First-principles data

At the v2-sregTM level, ordered HgSi<sub>0.25</sub>Ge<sub>0.75</sub>Te (P3m1) (-1.5% biaxial strain in the (0001) plane) shows a near-Fermi-level density of states (DOS, window half-width ≈ 0.4 eV) of 0.226 states/eV per atom.